DFT results

Crystal; Symmetry; System; Method; E_vac − EF [eV]
ordered W₀.₅Mo₀.₅Te₂; Pmn2₁; sheet, 2 ML; DFT-LDA; 4.77